DFT results

* fluorite-type Al2Pt (Fm-3m), (111) top surface, current in that plane and perpendicular to [10-1], single crystal with fully diffuse surfaces: r2SCAN + a Boltzmann size-effect model (remark: not checked against measurements; its bulk resistivity comes from a calculation that missed its lab check) square-wire resistivity at 295 K and 5 nm linewidth 22.6 μΩ·cm, square-wire resistivity at 295 K and 10 nm linewidth 14.6 μΩ·cm, square-wire resistivity at 295 K and 20 nm linewidth 10.5 μΩ·cm
* L11 CuPt (R-3m), (0001) top surface, current in that plane and perpendicular to [11-20], single crystal with fully diffuse surfaces: r2SCAN + a Boltzmann size-effect model (remark: not checked against measurements; its bulk resistivity comes from a calculation that missed its lab check) square-wire resistivity at 295 K and 5 nm linewidth 14.4 μΩ·cm, square-wire resistivity at 295 K and 10 nm linewidth 8.66 μΩ·cm, square-wire resistivity at 295 K and 20 nm linewidth 5.73 μΩ·cm
* delta-NTi, (111) top surface, current along [10-1], single crystal with fully diffuse surfaces: r2SCAN + a Boltzmann size-effect model (remark: not checked against measurements; its bulk resistivity comes from a calculation that missed its lab check) square-wire resistivity at 295 K and 5 nm linewidth 28.7 μΩ·cm, square-wire resistivity at 295 K and 10 nm linewidth 22.2 μΩ·cm, square-wire resistivity at 295 K and 20 nm linewidth 19.1 μΩ·cm
* Rh (Fm-3m), (110) top surface, current along [1-10], single crystal with fully diffuse surfaces: r2SCAN + a Boltzmann size-effect model (remark: not checked against measurements) square-wire resistivity at 295 K and 5 nm linewidth 9.97 μΩ·cm, square-wire resistivity at 295 K and 10 nm linewidth 7.27 μΩ·cm, square-wire resistivity at 295 K and 20 nm linewidth 5.87 μΩ·cm
* hexagonal Au2Nb (P6/mmm), (0001) top surface, current along [11-20], single crystal with fully diffuse surfaces: PBEsol + a Boltzmann size-effect model (remark: not checked against measurements; its bulk resistivity comes from a calculation that missed its lab check; the phonons aren't converged; the lattice has imaginary phonons at 295 K in one or more functionals) square-wire resistivity at 295 K and 5 nm linewidth 74.1 μΩ·cm, square-wire resistivity at 295 K and 10 nm linewidth 49.7 μΩ·cm, square-wire resistivity at 295 K and 20 nm linewidth 36.8 μΩ·cm
* CaZn2Al2 (I4/mmm), (110) top surface, current in that plane and perpendicular to [1-10], single crystal with fully diffuse surfaces: r2SCAN + a Boltzmann size-effect model (remark: not checked against measurements; its bulk resistivity comes from a calculation that missed its lab check) square-wire resistivity at 295 K and 5 nm linewidth 26.2 μΩ·cm, square-wire resistivity at 295 K and 10 nm linewidth 19.0 μΩ·cm, square-wire resistivity at 295 K and 20 nm linewidth 14.9 μΩ·cm
* tetragonal SiZr2 (I4/mcm), (001) top surface, current along [100], single crystal with fully diffuse surfaces: r2SCAN + a Boltzmann size-effect model (remark: not checked against measurements; its bulk resistivity comes from a calculation that missed its lab check) square-wire resistivity at 295 K and 5 nm linewidth 91.1 μΩ·cm, square-wire resistivity at 295 K and 10 nm linewidth 60.7 μΩ·cm, square-wire resistivity at 295 K and 20 nm linewidth 45.4 μΩ·cm
* AlBW MAB phase, (011) top surface, current in that plane and perpendicular to [100], single crystal with fully diffuse surfaces: r2SCAN + a Boltzmann size-effect model (remark: not checked against measurements; its bulk resistivity comes from a calculation that missed its lab check) square-wire resistivity at 295 K and 5 nm linewidth 191 μΩ·cm, square-wire resistivity at 295 K and 10 nm linewidth 123 μΩ·cm, square-wire resistivity at 295 K and 20 nm linewidth 88.0 μΩ·cm
* cubic InLi2Pd (F-43m), averaged over orientations, single crystal with fully diffuse surfaces: r2SCAN + spin-orbit coupling + a Boltzmann size-effect model (remark: not checked against measurements; its bulk resistivity comes from a calculation that missed its lab check) square-wire resistivity at 295 K and 5 nm linewidth 25.9 μΩ·cm, square-wire resistivity at 295 K and 10 nm linewidth 17.1 μΩ·cm, square-wire resistivity at 295 K and 20 nm linewidth 12.6 μΩ·cm, square-wire resistivity at 295 K and 50 nm linewidth 9.96 μΩ·cm
* L12 NbZn3 (Pm-3m), averaged over orientations, single crystal with fully diffuse surfaces: RPBE + a Boltzmann size-effect model (remark: not checked against measurements; its bulk resistivity comes from a calculation that missed its lab check) square-wire resistivity at 295 K and 5 nm linewidth 42.5 μΩ·cm, square-wire resistivity at 295 K and 10 nm linewidth 27.3 μΩ·cm, square-wire resistivity at 295 K and 20 nm linewidth 19.6 μΩ·cm, square-wire resistivity at 295 K and 50 nm linewidth 15.1 μΩ·cm
* D022 Al3Nb, averaged over orientations, single crystal with fully diffuse surfaces, D022 structure: RPBE + a Boltzmann size-effect model (remark: not checked against measurements; its bulk resistivity comes from a calculation that missed its lab check) square-wire resistivity at 295 K and 5 nm linewidth 186 μΩ·cm, square-wire resistivity at 295 K and 10 nm linewidth 109 μΩ·cm, square-wire resistivity at 295 K and 20 nm linewidth 68.6 μΩ·cm, square-wire resistivity at 295 K and 50 nm linewidth 42.9 μΩ·cm
* tetragonal CuInPt2 (P4/mmm), averaged over orientations, single crystal with fully diffuse surfaces: PBEsol + a Boltzmann size-effect model (remark: not checked against measurements; its bulk resistivity comes from a calculation that missed its lab check) square-wire resistivity at 295 K and 5 nm linewidth 39.6 μΩ·cm, square-wire resistivity at 295 K and 10 nm linewidth 23.8 μΩ·cm, square-wire resistivity at 295 K and 20 nm linewidth 15.6 μΩ·cm, square-wire resistivity at 295 K and 50 nm linewidth 10.7 μΩ·cm
* hexagonal close-packed Pb, averaged over orientations, single crystal with fully diffuse surfaces: RPBE + a Boltzmann size-effect model (remark: not checked against measurements; the phonons aren't converged; the lattice has imaginary phonons at 295 K in one or more functionals) square-wire resistivity at 295 K and 5 nm linewidth 42.7 μΩ·cm, square-wire resistivity at 295 K and 10 nm linewidth 33.1 μΩ·cm, square-wire resistivity at 295 K and 20 nm linewidth 28.4 μΩ·cm, square-wire resistivity at 295 K and 50 nm linewidth 25.8 μΩ·cm
* hexagonal BiPd (P63/mmc), (10-10) top surface, current along [-12-10], single crystal with fully diffuse surfaces: r2SCAN + a Boltzmann size-effect model (remark: not checked against measurements; its bulk resistivity comes from a calculation that missed its lab check) square-wire resistivity at 295 K and 5 nm linewidth 31.5 μΩ·cm, square-wire resistivity at 295 K and 10 nm linewidth 20.7 μΩ·cm, square-wire resistivity at 295 K and 20 nm linewidth 15.4 μΩ·cm
* tetragonal Pt8Ti (I4/mmm), (100) top surface, current in that plane and perpendicular to [001], single crystal with fully diffuse surfaces: r2SCAN + a Boltzmann size-effect model (remark: not checked against measurements; its bulk resistivity comes from a calculation that missed its lab check) square-wire resistivity at 295 K and 5 nm linewidth 27.7 μΩ·cm, square-wire resistivity at 295 K and 10 nm linewidth 20.4 μΩ·cm, square-wire resistivity at 295 K and 20 nm linewidth 16.6 μΩ·cm
* Ni3Sn (P63/mmc), averaged over orientations, single crystal with fully diffuse surfaces: r2SCAN + a Boltzmann size-effect model (remark: not checked against measurements; its bulk resistivity comes from a calculation that missed its lab check) square-wire resistivity at 295 K and 5 nm linewidth 46.9 μΩ·cm, square-wire resistivity at 295 K and 10 nm linewidth 30.3 μΩ·cm, square-wire resistivity at 295 K and 20 nm linewidth 21.8 μΩ·cm, square-wire resistivity at 295 K and 50 nm linewidth 16.7 μΩ·cm
* CrB-type CaSi (Cmcm), (011) top surface, current along [100], single crystal with fully diffuse surfaces: r2SCAN + a Boltzmann size-effect model (remark: not checked against measurements; its bulk resistivity comes from a calculation that missed its lab check) square-wire resistivity at 295 K and 5 nm linewidth 91.6 μΩ·cm, square-wire resistivity at 295 K and 10 nm linewidth 65.7 μΩ·cm, square-wire resistivity at 295 K and 20 nm linewidth 52.3 μΩ·cm
* hexagonal NRe3 (P-6m2), averaged over orientations, single crystal with fully diffuse surfaces: PBEsol + a Boltzmann size-effect model (remark: not checked against measurements; its bulk resistivity comes from a calculation that missed its lab check) square-wire resistivity at 295 K and 5 nm linewidth 31.6 μΩ·cm, square-wire resistivity at 295 K and 10 nm linewidth 22.3 μΩ·cm, square-wire resistivity at 295 K and 20 nm linewidth 17.7 μΩ·cm, square-wire resistivity at 295 K and 50 nm linewidth 15.1 μΩ·cm
* hexagonal Li5N3Ni3 (P-62m), averaged over orientations, single crystal with fully diffuse surfaces: r2SCAN + a Boltzmann size-effect model (remark: not checked against measurements; its bulk resistivity comes from a calculation that missed its lab check) square-wire resistivity at 295 K and 5 nm linewidth 497 μΩ·cm, square-wire resistivity at 295 K and 10 nm linewidth 261 μΩ·cm, square-wire resistivity at 295 K and 20 nm linewidth 144 μΩ·cm, square-wire resistivity at 295 K and 50 nm linewidth 74.0 μΩ·cm
* orthorhombic B2CoMo2 (Immm), averaged over orientations, single crystal with fully diffuse surfaces: RPBE + a Boltzmann size-effect model (remark: not checked against measurements; its bulk resistivity comes from a calculation that missed its lab check) square-wire resistivity at 295 K and 5 nm linewidth 44.7 μΩ·cm, square-wire resistivity at 295 K and 10 nm linewidth 33.0 μΩ·cm, square-wire resistivity at 295 K and 20 nm linewidth 27.3 μΩ·cm, square-wire resistivity at 295 K and 50 nm linewidth 24.1 μΩ·cm
* NiAs-type BiPt, (10-10) top surface, current in that plane and perpendicular to [-12-10], single crystal with fully diffuse surfaces: r2SCAN + a Boltzmann size-effect model (remark: not checked against measurements; its bulk resistivity comes from a calculation that missed its lab check) square-wire resistivity at 295 K and 5 nm linewidth 45.6 μΩ·cm, square-wire resistivity at 295 K and 10 nm linewidth 30.0 μΩ·cm, square-wire resistivity at 295 K and 20 nm linewidth 21.8 μΩ·cm
* D022 TaPd3 (I4/mmm), averaged over orientations, single crystal with fully diffuse surfaces: PBEsol + a Boltzmann size-effect model (remark: not checked against measurements; its bulk resistivity comes from a calculation that missed its lab check) square-wire resistivity at 295 K and 5 nm linewidth 39.8 μΩ·cm, square-wire resistivity at 295 K and 10 nm linewidth 24.7 μΩ·cm, square-wire resistivity at 295 K and 20 nm linewidth 16.9 μΩ·cm, square-wire resistivity at 295 K and 50 nm linewidth 12.4 μΩ·cm
* Heusler LuCu2In (Fm-3m), (001) top surface, current along [110], single crystal with fully diffuse surfaces: r2SCAN + a Boltzmann size-effect model (remark: not checked against measurements; its bulk resistivity comes from a calculation that missed its lab check) square-wire resistivity at 295 K and 5 nm linewidth 46.0 μΩ·cm, square-wire resistivity at 295 K and 10 nm linewidth 29.3 μΩ·cm, square-wire resistivity at 295 K and 20 nm linewidth 21.0 μΩ·cm
* orthorhombic B2CoW2 (Immm), (110) top surface, current along [1-11], single crystal with fully diffuse surfaces: r2SCAN + a Boltzmann size-effect model (remark: not checked against measurements; its bulk resistivity comes from a calculation that missed its lab check) square-wire resistivity at 295 K and 5 nm linewidth 46.7 μΩ·cm, square-wire resistivity at 295 K and 10 nm linewidth 33.6 μΩ·cm, square-wire resistivity at 295 K and 20 nm linewidth 27.0 μΩ·cm